DFT results

With PBEsol, we obtain for a neutral Y vacancy in YAl2 (space group Fd-3m) (24-atom cell, Y-rich) a defect formation energy of 2.31 eV.
Calculations on O4VW (space group No. 65) with PBEsol (remark: not the ground state) yield a total magnetic moment per atom of 0.27 μB/atom.
Calculations on neutral antisite gallium on the indium sublattice in GaInS2 (space group No. 160) (28-atom cell, from the pure elements) with MACE-MPA-0+D3(BJ) (machine-learned potential) yield a defect formation energy of -0.40 eV.
Calculations on the (001) face of stannous fluoride (space group No. 92) (6.3 Å film) with PBEsol (remark: doubtful: it includes the strain energy of another functional's geometry) yield a γ_surf of 0.34 J/m^2.
Calculations on the (111) face of L12 Co3W (4.1 Å film) with SevenNet-0 (machine-learned potential) yield a γ_surf of 2.46 J/m^2.
With PBEsol, we obtain for the (11-20) surface of MnHgSSe (space group P3m1) (6.2 Å film) a highest spin moment of any atom of 3.982 Bohr magnetons.
Calculations on Al3Ga3La2Pd3Pt (space group No. 156) with PBEsol yield a calculated Eg of 0.00 eV.
With r2SCAN, we obtain for CaO6PbTi2 (space group No. 121) an a of 5.464 Å, a lattice constant c of 7.881 Å, a density of 6.198 g/cm³, an average distance from each atom to its closest neighbor of 2.079 Å and a mean Ti–neighbor distance (6 nearest neighbors) of 1.965 Å.
Calculations on S substituting for N (site 1 of 4) in α-Si3N4 (space group P31c) (1 in 16) with r²SCAN+D4 (remark: doubtful: it includes the strain energy of another functional's geometry) yield a substitution energy E_sub of 5.95 eV.
With PBEsol, we obtain for Al4CuW (space group No. 67) a N(E) within ~0.4 eV of EF of 0.453 states/eV per atom.
Calculations on cadmium metastannate (space group No. 155) with PBEsol yield a mean atomic volume of 13.0 Å³/atom.
Calculations on a neutral Si vacancy in beta-tin Si (space group I41/amd) (32-atom cell) with PBE+D3(BJ) yield a N(E) within ~0.4 eV of EF of 0.362 states/eV per atom.
With PBEsol, we obtain for the (010) face of O4RuW (space group No. 65) (13.7 Å film) a γ_surf of 1.20 J/m^2.
Calculations on the (110) face of rocksalt indium nitride (space group No. 225) (6.6 Å film) with revPBE yield a N(E) within ~0.2 eV of EF of 0.180 states/eV per atom.
Calculations on an isolated sheet of paraguanajuatite (bismuth selenide) (2 layers) with SevenNet-l3i5+D3(BJ) (machine-learned potential) yield a cleavage energy of 0.39 J/m^2.
Calculations on the (100) face of Mg5O6Zn (space group No. 12) (19.0 Å film) with PBEsol yield an electron affinity (EA) of 1.82 eV.
With PBEsol, we obtain for the (111) face of Cu3Au-type NaPb3 (11.2 Å film) a γ_surf of 0.40 J/m^2.
With revPBE, we obtain for a thin film exposing the (001) face of aluminum nitride (about 8 Å thick) an electron affinity (EA) of 1.41 eV.
With PBEsol, we obtain for In4GaAlAsP5 (space group Cm) (remark: doubtful: it includes the strain energy of another functional's geometry) a ΔH_mix relative to In4GaAlAs6 (Cm) and In4GaAlP6 (Cm) of 6.714 meV per atom.
With PBEsol, we obtain for the (100) surface of Ti4CN (space group I-4m2) (8.3 Å film) a N(E) within ~0.2 eV of EF of 0.567 states/eV per atom.
Calculations on AlAs2GaIn2Sb2 (space group No. 8) with PBEsol yield a ΔH_mix relative to In2GaAlSb4 (Cm) and In2GaAlAs4 (Cm) of 17.38 meV per atom.
Calculations on the (110) face of FeNbZn2 (space group No. 123) (3.9 Å film) with MACE-MPA-0 (machine-learned potential) yield a γ_surf of 1.47 J/m^2.
Calculations on silicon at the bismuth position (3-fold site) in β-bismuth monoiodide (1 in 12) with r²SCAN+D3(BJ) yield a substitution energy E_sub of 1.61 eV.
With r²SCAN+rVV10, we obtain for copper at the nickel position in FeGeIr2Ni4 (space group No. 47) (under -0.5% of biaxial strain in the (100) plane (on the ordered crystal's own axes), 25% Cu) a N(E) within ~0.4 eV of EF of 0.596 states/eV per atom, a spin polarization around the Fermi energy of -30.34 %, a net magnetic moment of the simulation cell (spin only) of 5.761 Bohr magnetons and a highest spin moment of any atom of 3.228 Bohr magnetons.